Simulation summary

formula  symmetry  case  theory  remark  result
cubic CsCdCl3  Pm-3m  -3% biaxial strain in the (001) plane  SevenNet-l3i5+D3(BJ) (machine-learned potential)  -  strain-induced change in total energy 11.18 meV/atom; direction-averaged in-plane stress σ$_{ip}$ (positive for tension) -2.177 GPa
silica  P2$_1$2$_1$2$_1$, no. 19  (100) plane strained biaxially by -1.5%  PET-OMAD-S (machine-learned potential)  -  strain-induced change in total energy 0.981 meV/atom; direction-averaged in-plane stress σ$_{ip}$ (positive for tension) -0.772 GPa
Cd4SSe2Te  P3m1  -1.5% biaxial strain in the (0001) plane  r2SCAN meta-GGA  -  strain-induced change in total energy 3.831 meV/atom; direction-averaged in-plane stress σ$_{ip}$ (positive for tension) -1.258 GPa
GaAlN2  P3m1  +1% biaxial strain in the (0001) plane, other dimensions held  CHGNet 0.3.0 (machine-learned potential)  -  strain-induced change in total energy 2.847 meV/atom; direction-averaged in-plane stress σ$_{ip}$ (positive for tension) 3.931 GPa
rhombohedral GeBiSbTe₄  R3m, no. 160  under uniaxial strain of +2.4% in the [1-100] direction  DFT-LDA  -  strain-induced change in total energy 3.157 meV/atom; uniaxial tensile stress (negative in compression) 1.372 GPa
GaIn$_3$Te$_3$Se  Immm, no. 71  +2.4% [100] uniaxial strain, lateral dimensions fixed  DFT (PBEsol)  doubtful  strain-induced change in total energy 4.704 meV/atom
hexagonal NiSe  P63/mmc  +2% biaxial strain in the (0001) plane, other dimensions held  PET-OMat-S (machine-learned potential)  -  strain-induced change in total energy 9.162 meV/atom; direction-averaged in-plane stress σ$_{ip}$ (positive for tension) 4.462 GPa
rock-salt LaAs  Fm-3m  -2.4% biaxial strain in the (001) plane  PBE+D3(BJ)  -  strain-induced change in total energy 21.30 meV/atom; direction-averaged in-plane stress σ$_{ip}$ (positive for tension) -5.245 GPa
sodium tantalum niobium oxide Na$_2$TaNbO$_6$  P4/m, no. 83  (001) plane strained biaxially by +3%  PET-OMAD-S (machine-learned potential)  -  strain-induced change in total energy 17.05 meV/atom; direction-averaged in-plane stress σ$_{ip}$ (positive for tension) 7.224 GPa
ordered Sn$_{0.5}$Ge$_{0.5}$O$_2$  I4$_1$md, no. 109  (001) plane strained biaxially by +1.5%  rigid-ion Morse (force field)  -  strain-induced change in total energy 6.369 meV/atom; direction-averaged in-plane stress σ$_{ip}$ (positive for tension) 6.148 GPa
Ga4N2PAs  I-42m  +1% biaxial strain in the (110) plane  DFT (PBEsol)  -  strain-induced change in total energy 2.070 meV/atom; direction-averaged in-plane stress σ$_{ip}$ (positive for tension) 2.138 GPa
lutetium scandium tantalum oxide LuScTa$_2$O$_8$  P2, no. 3  (001) plane strained biaxially by -0.75%  DFT (PBE)  -  strain-induced change in total energy 1.164 meV/atom; direction-averaged in-plane stress σ$_{ip}$ (positive for tension) -2.130 GPa
Sr3Zr3Co2Ni2  Cm  -0.5% biaxial strain in the (100) plane  PET-OMat-S (machine-learned potential)  -  strain-induced change in total energy 0.237 meV/atom; direction-averaged in-plane stress σ$_{ip}$ (positive for tension) -0.339 GPa
MnCo  P-6m2  +3% uniaxial strain along [0001], other dimensions held  PET-MAD-S 1.6 (machine-learned potential)  -  strain-induced change in total energy 12.79 meV/atom; uniaxial tensile stress (negative in compression) 13.55 GPa
ordered GaAs$_{0.75}$Sb$_{0.25}$  R3m, no. 160  (0001) plane strained biaxially by -0.8%  DFT-LDA  -  strain-induced change in total energy 1.397 meV/atom; direction-averaged in-plane stress σ$_{ip}$ (positive for tension) -1.216 GPa
Ta2Nb3C5  Immm  +1.5% uniaxial strain along [100]  PET-OMAD-S (machine-learned potential)  -  strain-induced change in total energy 2.406 meV/atom; uniaxial tensile stress (negative in compression) 4.677 GPa
silver  R$\bar{3}$m, no. 166  +3% [1$\bar{1}$00] uniaxial strain, lateral dimensions fixed  EAM (force field)  -  strain-induced change in total energy 6.904 meV/atom; uniaxial tensile stress (negative in compression) 4.123 GPa
MnFeCo2Ni4  Pmm2  +2.25% biaxial strain in the (001) plane, other dimensions held  MEAM (force field)  -  strain-induced change in total energy 13.65 meV/atom; direction-averaged in-plane stress σ$_{ip}$ (positive for tension) 8.161 GPa
Ge$_4$Si$_3$  R3m, no. 160  (0001) plane strained biaxially by -1.2%  DFT (PBEsol)  -  strain-induced change in total energy 4.112 meV/atom; direction-averaged in-plane stress σ$_{ip}$ (positive for tension) -2.456 GPa
ordered In$_{0.875}$Ga$_{0.125}$As  Pm, no. 6  (001) biaxial strain, ε$_∥$ = -2.25%, ε$_⊥$ = 0  DFT-LDA  -  strain-induced change in total energy 13.46 meV/atom; direction-averaged in-plane stress σ$_{ip}$ (positive for tension) -3.697 GPa
Fe-Pt-Pd-Ni compound FePtPdNi  Pmmm, no. 47  +2% [001] uniaxial strain, lateral dimensions fixed  EAM (force field)  -  strain-induced change in total energy 4.049 meV/atom; uniaxial tensile stress (negative in compression) 4.972 GPa
ordered In$_{0.5}$Al$_{0.5}$N  P3m1, no. 156  +0.5% strain applied along the [0001] axis  SevenNet-l3i5 (machine-learned potential)  -  strain-induced change in total energy 0.255 meV/atom; uniaxial tensile stress (negative in compression) 1.231 GPa
Ag-Pd-Sn compound Ag$_2$PdSn  Pm, no. 6  (100) plane strained biaxially by -1.5%  CHGNet 0.3.0 (machine-learned potential)  doubtful: it relaxed to a cell whose proportions differ from the given one's by over 8%  strain-induced change in total energy 1.766 meV/atom; direction-averaged in-plane stress σ$_{ip}$ (positive for tension) -0.953 GPa
InGaSb2  P3m1  -2% uniaxial strain along [11-20]  DFT (PBEsol)  -  strain-induced change in total energy 2.570 meV/atom; uniaxial tensile stress (negative in compression) -1.321 GPa